HSEsol predicts that a (100) slab of In$_{4}$S$_{3}$Se$_{3}$ (C2, no. 5) (9.8 Å film) has an E$_{vac}$ − E$_{CBM}$ of 4.87 eV.
rVV10 predicts that an In-on-W substitution (In$_{W}$) in WMo$_{3}$Se$_{7}$Te (P3m1, no. 156) (1 in 4) has a substitutional energy of 3.79 eV.
OFR2 gives a Sb-on-Bi substitution (Sb$_{Bi}$) (site 2 of 2) in GeBi$_{4}$Te$_{7}$ (P$\bar{3}$m1, no. 164) (1 in 12) (remark: doubtful: it includes the strain energy of another functional's geometry) a substitutional energy of 0.31 eV.
GGA-PBEsol predicts that the (110) surface of NaLiZnSe2 (C2/m) (3.8 Å film) has an E$_{vac}$ − E$_{CBM}$ of 2.57 eV.
GGA-PBEsol gives a (001) slab of V$_{4}$CuTe$_{8}$ (F$\bar{4}$3m, no. 216) (16.1 Å film) a surface energy σ of 0.45 J/m2.
SG4 predicts that an Al-on-Si substitution (Al$_{Si}$) in ZrCoSi (Pnma, no. 62) (1 in 8) has a substitutional energy of 1.58 eV.
PBEsol+DMFT predicts that a (110) slab of TiNb$_{2}$V (F$\bar{4}$3m, no. 216) (4.5 Å film) has a theoretical electronic band gap of 0.00 eV.
GGA-PBEsol gives Ti$_{7}$VSi$_{8}$ (Pmmm, no. 47) a density of states N(E) averaged over approximately E$_{F}$ ± 0.4 eV of 0.618 states/eV per atom, a shear modulus (VRH average) of 53.43 GPa, an isotropic Young's modulus in the Voigt–Reuss–Hill (VRH) scheme of 143.1 GPa and a VRH Poisson's ratio of 0.339.
HSE06 hybrid DFT gives NaYTl2Cl6 (R-3) a lattice constant a of 7.599 angstrom and a c lattice constant of 18.16 angstrom.
MACE-MPA-0 (machine-learned potential) predicts that Ni2AuIn2 (P4/mbm) has a formation energy from the elements of -0.11 eV/atom.
MACE-MPA-0 (machine-learned potential) gives SrCuZnGe2 (P4/nmm) an average volume per atom of 20.1 Å^3/atom.
MS-B86bl predicts that a La-on-Ca substitution (La$_{Ca}$) in Ca$_{2}$ScRh$_{7}$P$_{3}$ (I$\bar{4}$m2, no. 119) (1 in 4) has a density of states N(E) averaged over approximately E$_{F}$ ± 0.4 eV of 0.602 states/eV per atom.
PET-OMat-S (machine-learned potential) gives Li$_{3}$LaAs$_{2}$ (P$\bar{3}$m1, no. 164) a formation energy from the elements of -1.02 eV/atom.
GGA-PBEsol gives a (100) slab of Ca$_{2}$Ir$_{2}$Ni (Immm, no. 71) (8.7 Å film) a surface energy σ of 1.51 J/m2.
HISS predicts that a (110) slab of Hf$_{5}$Fe$_{4}$Cu (P4/mmm, no. 123) (8.7 Å film) (remark: doubtful) has an E$_{vac}$ − E$_{F}$ of 4.32 eV.
r2SCAN meta-GGA gives a neutral Ru-on-La antisite (3-fold site) in CaLa2Ru (C2/m) (24-atom cell, from the pure elements) an energy of formation of 2.00 eV.